Simulation summary

a thermal average over PBEsol's bands (fitted to HSE06's) gives BaZrN2 (P4/nmm) a conduction-band conductivity mass m*_σ based on HSE06 band energies of 0.302 mₑ.
a thermal average over PBEsol's bands (fitted to HSE06's) predicts that AlMg₂AgTe₄ (I4̄2m) has a conduction-band conductivity mass m*_σ based on HSE06 band energies of 0.180 mₑ.
a thermal average over PBEsol's bands (fitted to HSE06's) gives AlBa₃As₃ (Cmce) a conduction-band conductivity mass m*_σ based on HSE06 band energies of 0.687 mₑ.
a thermal average over PBEsol's bands (fitted to HSE06's) gives Zn4O3Se (I-42m) a conduction-band conductivity mass m*_σ based on HSE06 band energies of 0.195 mₑ.
a thermal average over PBEsol's bands (fitted to HSE06's) gives CdLu₂S₄ thiospinel a conduction-band conductivity mass m*_σ based on HSE06 band energies of 0.274 mₑ.
a thermal average over PBEsol's bands (fitted to HSE06's) predicts that Cd₂HgS₃ (Imm2) has a conduction-band conductivity mass m*_σ based on HSE06 band energies of 0.147 mₑ.
a thermal average over PBEsol's bands (fitted to HSE06's) predicts that Ba₂OTe (P4/nmm) has a conduction-band conductivity mass m*_σ based on HSE06 band energies of 0.397 mₑ.
a thermal average over PBEsol's bands (fitted to HSE06's) predicts that AgZn2InS4 (I-4) (carriers: electrons) has a conduction-band conductivity mass m*_σ based on HSE06 band energies of 0.198 mₑ.
a thermal average over PBEsol's bands (fitted to HSE06's, with spin-orbit coupling) gives ZnAg₂SiTe₄ (I4̄) (carriers: electrons) a conduction-band conductivity mass m*_σ based on HSE06 band energies of 0.154 mₑ.
a thermal average over PBEsol's bands (fitted to HSE06's, with spin-orbit coupling) predicts that SnAg₂Rb₂Te₄ (Fmm2) has a conduction-band conductivity mass m*_σ based on HSE06 band energies of 0.431 mₑ and a hole conductivity effective mass (HSE06 bands) of 0.664 mₑ.
a thermal average over PBEsol's bands (fitted to HSE06's) predicts that scheelite-type calcium selenate has a conduction-band conductivity mass m*_σ based on HSE06 band energies of 0.549 mₑ.
a thermal average over PBEsol's bands (fitted to HSE06's, with spin-orbit coupling) predicts that Al₃AgAs₂Te₂ (P4̄m2) has a conduction-band conductivity mass m*_σ based on HSE06 band energies of 0.435 mₑ.